Calculated properties

Q: What does r2SCANh give for Au1 Cu1 S4 Sc2 (No. 26)?
A: The magnetic moment is 0.00 μB/atom.

Q: What does DFT (r2SCAN) give for MgZrH4 (R3m)?
A: The volumetric mass density is 3.72 g cm⁻³, the ΔE vs. competing phases is 22 meV per atom, the atomization energy per atom is 3.23 eV per atom and the DOS at E$_F$ is 0.10 per eV per atom.

Task: estimate the DFT (r2SCAN) result for B3 Bi1 O6 (No. 33).
Answer: magnetic moment 0.00 μB/atom

Q: What does DFT (r2SCAN) give for Ag1 Ir3 O8 (No. 71)?
A: The magnetic moment is 0.00 μB/atom.

Task: estimate the DFT (r2SCAN) result for Ag6 Cu3 Eu2 In8 (No. 166).
Answer: volumetric mass density 8.84 g cm⁻³, ΔE vs. competing phases 34 meV per atom, atomization energy per atom 2.98 eV per atom and DOS at E$_F$ 0.44 per eV per atom

Q: What does DFT (r2SCAN) give for Cu6ZnGe2 (P-62m)?
A: The magnetic moment is 0.00 μB/atom.

Task: estimate the Boltzmann equation in the hybrid HSE06 result for CrVO4-type InPO$_4$.
Answer: relative coherence contribution to the lattice thermal conductivity at 300 K (BTE, HSE06) 2.35 %, κ$_L$,max/κ$_L$,min at 300 K (HSE06, BTE) 1.57, LTC in the most thermally resistive direction at 300 K from the phonon Boltzmann equation at the HSE06 level 7.42 W/m·K, mean fractional phonon linewidth ⟨Γ/ω⟩ at T = 300 K from HSE06 1.8 % and average lattice thermal conductivity at 300 K from the Boltzmann transport equation (HSE06) 9.01 W/m·K

Task: estimate the r2SCAN+rVV10 result for PdSeS (P212121).
Answer: volume per atom 20.5 Å3/atom

Task: estimate the r2SCAN+U result for B2 Mg1 Mn1 O5 (No. 2).
Answer: elastic shear modulus 52 GPa and elastic modulus (E) 138 GPa

Q: What does DFT (PBEsol) give for As1 La1 Pd1 (No. 194)?
A: The magnetic moment is 0.00 μB/atom.

Q: What does DFT (r2SCAN) give for Sr7Bi2F10 (I4/mmm)?
A: The difference in %R between polarizations (λ = 633 nm) is 72 points, the ⟨ε$_2$^inter⟩ (λ = 800–2500 nm) is 0.1, the average 700–1350 nm optical absorption per particle volume for a small spherical nanoparticle in water is 42.8 μm² per μm³ and the average 400–700 nm optical absorption per particle volume for a small spherical nanoparticle in water is 3.6 μm² per μm³.

Task: estimate the r2SCAN, with independent particles result for PaOs3B (Pm-3m) (gap: HSE06, wavelength: 365, period: 100, width: 30, height: 150).
Answer: thin-film refractive index (n) at λ = 365 nm 4.33 and extinction coefficient k of the film at 365 nm 2.87

Task: estimate the DFT (r2SCAN) result for Al2 C1 N1 (No. 6).
Answer: calculated bandgap 0.00 eV

Task: estimate the AMSET (on r2SCAN's bands) result for C12 Ge1 Si11 (No. 6) (wavelength: 193, thickness: 1000, diameter: 30, bias: 2, gap: HSE06, bands: semilocal).
Answer: photodiode electron mobility μ$_n$ 2680.9 cm2/V·s and photodiode hole mobility μ$_h$ 445.1 cm2/V·s

Q: What does DFT (r2SCAN) give for InNb4O5F (P4/mmm)?
A: The elastic shear modulus is 86 GPa and the elastic modulus (E) is 219 GPa.

Q: What does r2SCAN+rVV10 give for SbAs2Se6 (C2/c)?
A: The elastic shear modulus is 18 GPa and the elastic modulus (E) is 45 GPa.